Computed values

| Crystal | Symmetry | Method | Shear modulus [GPa] | Young's modulus [GPa] | measured |
|---|---|---|---|---|---|
| ZnF2 | Pnma | DFT (r2SCAN) | 23 | 56 | ZnF2 (rutile, P42/mnm): shear modulus 39.33 GPa (298 K, Hill average of single-crystal constants, ultrasonic pulse) |
| BrC8Sc6Ta3 | P63/mmc | DFT (r2SCAN) | 126 | 306 | - |
| Ga3Ni4Si | R3 | DFT (r2SCAN) | 81 | 210 | - |
| CsW3S7 | C2 | r²SCAN+rVV10 | 20 | 50 | - |
| Ag7BiMg8 | P4/mmm | DFT (r2SCAN) | 21 | 57 | - |
| La2N4ThY | P2/m | DFT (r2SCAN) | 85 | 215 | - |
| ScTi2GeN2 | P63mc | DFT (r2SCAN) | 111 | 275 | - |
| PaSeSi | Immm | DFT (r2SCAN) | 30 | 78 | - |
| GeIrRu2SiTaTi | Cc | DFT (r2SCAN) | 104 | 271 | - |
| Rh2Te3 | R-3c | DFT (r2SCAN) | 45 | 118 | - |
| Cs2Mg25Te26 | P-4m2 | r²SCAN+rVV10 | 13 | 35 | - |
| Ce4Co3FeSi4 | P-42m | DFT (r2SCAN) | 44 | 110 | - |